{"compound": "BiFeO3 (bismuth iron oxide)", "space_group": "R3c", "system": "-1% (0001) biaxial strain", "method": "PET-OMat-S (machine-learned potential)", "remark": "not the ground state", "strain energy Es [meV atom⁻¹]": 2.368, "average in-plane normal stress (+ tensile, − compressive) [GPa]": -2.961}
{"compound": "K3RbNa4Se4", "space_group": "P-43m", "method": "DFT-PBEsol", "lowest ω_opt(Γ) (< 0 if imaginary) [cm⁻¹]": 39.63}
{"compound": "IrCu2Al intermetallic", "space_group": "Cmmm", "method": "SevenNet-l3i5 (machine-learned potential)", "formation energy per atom [eV atom⁻¹]": -0.18}
{"compound": "SnCdO2 (tin cadmium oxide)", "space_group": "P4mm", "method": "PBE+D3", "mean atomic volume [A^3/atom]": 18.2}
{"compound": "WMoSe2Te2", "space_group": "P-6m2", "method": "optB88-vdW", "stiffness matrix element C13 [GPa]": 11.16, "stiffness matrix element C33 [GPa]": 43.45, "stiffness matrix element C44 [GPa]": 12.72, "Poisson's ratio νH in the Hill approximation": 0.229}
{"compound": "V4Cr3AgO12 (vanadium chromium silver oxide)", "space_group": "P1", "method": "PBE+U", "mean atomic volume [A^3/atom]": 10.4}
{"compound": "Ge2SSe", "system": "atomically thin sheet, isotropic in-plane strain of +1%", "method": "WC", "CBM depth below vacuum [eV]": 3.43}
{"compound": "Rb2MnF6", "space_group": "Fm-3m", "system": "+1.6% biaxial strain in the (111) plane", "method": "AM05", "largest atomic spin magnetic moment [Bohr magnetons]": 2.629, "strain energy Es [meV atom⁻¹]": 0.671, "average in-plane normal stress (+ tensile, − compressive) [GPa]": 0.420}
{"compound": "PbSi2N4", "space_group": "I-42d", "method": "DFT-PBE", "formation energy per atom [eV atom⁻¹]": -0.21}
{"compound": "SmLa intermetallic", "space_group": "Pm-3m", "method": "DFT-PBE", "magnetic moment [μB per atom]": 3.41}
{"compound": "ZrNCl", "system": "atomically thin sheet, isotropic in-plane strain of +2.4%", "method": "DFT-PBEsol", "calculated electronic band gap [eV]": 1.58}
{"compound": "Al4AsSb3", "space_group": "I-42m", "system": "under biaxial strain of +2.4% in the (001) plane, other dimensions fixed", "method": "DFT-PBEsol", "average electron effective mass [m_e]": 0.11}
{"compound": "Sr2RuO2S2", "space_group": "Imm2", "method": "WC", "calculated electronic band gap [eV]": 0.00}
{"compound": "Al2PBi", "space_group": "R-3m", "system": "under biaxial strain of +2.4% in the (0001) plane, other dimensions fixed", "method": "DFT-PBEsol", "calculated electronic band gap [eV]": 0.00}
{"compound": "ScAlN2 (scandium aluminum nitride)", "space_group": "Pna2_1", "method": "DFT-PBE", "ρ_calc [g/cm³]": 3.356, "mean nearest-neighbour (NN) spacing [Å]": 1.947, "lattice parameter along the a axis [Å]": 5.784, "b lattice parameter [Å]": 6.790, "cell length c [Å]": 5.037, "closest interatomic contact involving aluminum [Å]": 1.891}
{"compound": "LaYO3 (lanthanum yttrium oxide)", "space_group": "P3m1", "system": "+2.4% [1-100] uniaxial strain", "method": "DFT-PBE", "lowest ω_opt(Γ) (< 0 if imaginary) [cm⁻¹]": 110.7, "average ε∞": 4.602, "orientationally averaged refractive index in the long-wavelength limit": 2.145}